{"compound": "Rh thermal ALD on Rh(111) with a RhCp(C2H4)2–O2–H2 pulse sequence", "system": "doses: 10 Pa for 2 s then 100 Pa for 10 s then 100 Pa for 10 s, with 5 s purges", "method": "a mean-field microkinetic model on RPBE//rev-vdW-DF2 (worse than guessing on published processes)", "remark": "this model missed its lab check; the model has no sink for the precursor's carbon, so any that stays limits growth; etching; that may be false, as this functional puts deposition too far uphill; the outcome rests on a by-product's vapour pressure, which is very unsure; etching may be this functional's error", "net Rh GPC at 400 °C [atoms/nm²]": -1.5}
{"compound": "thermal ALD of RhSi on Si-terminated MnP-type RhSi(011) (axes b < a < c) from RhCp(CO)2, then Si3H8", "system": "doses: 10 Pa for 2 s then 100 Pa for 10 s, with 5 s purges", "method": "a mean-field microkinetic model on r²SCAN+rVV10//rev-vdW-DF2 (worse than guessing on published processes)", "remark": "this model missed its lab check; the model has no sink for the precursor's carbon, so any that stays limits growth; self-limited growth, with solid SiC favoured", "net Rh GPC at 300 °C [atoms/nm²]": 0.17, "net Si GPC at 300 °C [atoms/nm²]": 0.23}